Computed values

According to HSE06, triclinic TlPdF<sub>6</sub> (thallium palladium fluoride) in P-1 has a sizes of the largest moments within atomic spheres (Pd) of 0.63 μB.
At the r²SCAN level, orthorhombic HfTa<sub>2</sub>Nb intermetallic in Immm shows a resistivity times mean free path along worst axis of 7.90 ×10⁻¹⁶ Ω m².
According to r²SCAN, monoclinic Pd<sub>2</sub>Ag<sub>3</sub>Au<sub>4</sub> intermetallic in C2/m has a unscreened plasma energy of free electrons of 6.02 eV, a least unscreened plasma energy over polarisations of 5.77 eV, a plasmonic quality −ε1/ε2 at 633 nm of 0.67, a sunlight absorbed by an opaque piece of 30 %, a daylight through a 10 nm film of 34 % and a width of hyperbolic range of 0.00 eV.
At the r²SCAN level, orthorhombic MgAgAl intermetallic in Pnma shows a plasma frequency of 5.69 eV, a rms Fermi velocity of 8.99 ×10⁵ m/s, a resistivity times mean free path of 14.3 ×10⁻¹⁶ Ω m², a lowest plasma frequency of 5.23 eV, a highest plasma frequency of 6.04 eV and a resistivity times mean free path along best axis of 13.4 ×10⁻¹⁶ Ω m².
At the r²SCAN + SOC level, K3RbP2O7 in C2221 shows a valence spin splitting of 0.00 meV and a conduction spin splitting of 0.00 meV.
At the r²SCAN level, Hf3Zr3IrBi2 in P-62m shows a nearest neighbours (Hf–Ir) of 2.66 Å and a nearest neighbours (Zr–Bi) of 3.05 Å.
At the r²SCAN+rVV10 level, monoclinic AuSn<sub>4</sub>Sb<sub>2</sub> (gold tin antimonide) in C2/m shows an interband ε2 (3 eV) of 17 and an interband ε2 (5 eV) of 5.3.
At the r²SCAN + SOC level, cubic MoMnFe<sub>4</sub> intermetallic in F-43m shows an orbital moments (spins along a, Mo) of -0.007 μB and an orbital moments (spins along a, Fe) of 0.036 μB.
At the r²SCAN level, orthorhombic FeNiRh intermetallic in Imm2 shows a unscreened plasma energy of free electrons of 5.28 eV, a least unscreened plasma energy over polarisations of 5.18 eV, a plasmonic quality −ε1/ε2 at 633 nm of 0.21, a sunlight absorbed by an opaque piece of 36 %, a daylight through a 10 nm film of 16 % and a width of hyperbolic range of 0.00 eV.
At the r²SCAN level, cubic Sr<sub>3</sub>CaAu<sub>4</sub> intermetallic in Im-3m shows a states at the Fermi level of 0.67 per eV per atom.
At the r²SCAN+rVV10 level, rhombohedral Mn<sub>2</sub>SeBr<sub>2</sub> in R-3m shows a distance to the next valence band of its spin of 0.00 eV.
At the r²SCAN level, orthorhombic Ca<sub>2</sub>Mg<sub>2</sub>Cu intermetallic in Cmc2<sub>1</sub> shows an interband ε2 (3 eV) of 3.8 and an interband ε2 (5 eV) of 2.6.
According to HSE06, rhombohedral Hg(SeH)I in R3m has a calculated band gap of 0.58 eV.
At the r²SCAN level, orthorhombic Ce<sub>2</sub>InS<sub>5</sub> (cerium indium sulfide) in Pbam shows an electrons per atom (filled shells, S 3p) of 4.6 and a band centre from the Fermi level (filled shells, S 3p) of -2.56 eV.
According to r²SCAN+rVV10, rhombohedral bismuth antimonide (BiSb) in R-3m has a states at Fermi level with spin-orbit coupling of 0.06 per eV per atom.
According to HSE06, rhombohedral Ag<sub>7</sub>ZnF<sub>12</sub> (silver zinc fluoride) in R-3 has a sizes of the largest moments within atomic spheres (Ag) of 0.31 μB and a sizes of the largest moments within atomic spheres (F) of 0.14 μB.
According to r²SCAN, recoil-free γ-ray resonance absorption by tin-119 in monoclinic Pd<sub>4</sub>Sn<sub>3</sub>Si (palladium tin silicide) in Pm has a mean isomer shift against CaSnO3 or SnO2 of 1.97 mm/s.
At the r²SCAN level, Ti8N5 in P-4m2 shows a mean interband ε2 from 800 to 2500 nm of 42.
At the r²SCAN + SOC level, orthorhombic CdPa<sub>2</sub>O<sub>6</sub> (cadmium protactinium oxide) in Immm shows a r2SCAN gap with the coupling of 2.92 eV.
At the r²SCAN level, BaIn11Sn in C2/m shows a states at the Fermi level per eV per atom of its element (Ba 5d) of 0.45, a states at the Fermi level per eV per atom of its element (In 5s) of 0.14, a states at the Fermi level per eV per atom of its element (In 5p) of 0.32, a states at the Fermi level per eV per atom of its element (Sn 5s) of 0.088 and a states at the Fermi level per eV per atom of its element (Sn 5p) of 0.52.
According to r²SCAN+rVV10, CsCdPbAs2 in C2/m has a field gradient Vzz (Cs) of 2.12 ×10²¹ V/m², a field gradient's asymmetry (Cs) of 0.90, a quadrupole coupling size (Cs) of 0.176 MHz, a highest NQR line (Cs) of 0.034 MHz, a field gradient Vzz (Cd) of -12.2 ×10²¹ V/m² and a field gradient's asymmetry (Cd) of 0.93.
According to r²SCAN, YPd3Ga2 in P6/mmm has a mean Bader charge (Y) of 1.81 e, a mean Bader charge (Pd) of -0.78 e and a mean Bader charge (Ga) of 0.27 e.
According to r²SCAN+rVV10, orthorhombic Cs<sub>2</sub>Mn<sub>3</sub>S<sub>4</sub> (cesium manganese sulfide) in C222 has an energy of formation of -1.33 eV/atom.
According to r²SCAN+U, CsCoRuF6 in P-1 has an electrons per atom (filled shells, Cs 5p) of 6.0, a band centre from the valence band top (filled shells, Cs 5p) of -8.29 eV, an electrons per atom (filled shells, Co 3d) of 7.1, a band centre from the valence band top (filled shells, Co 3d) of -3.49 eV, an electrons per atom (filled shells, Ru 4d) of 6.0 and a band centre from the valence band top (filled shells, Ru 4d) of -2.50 eV.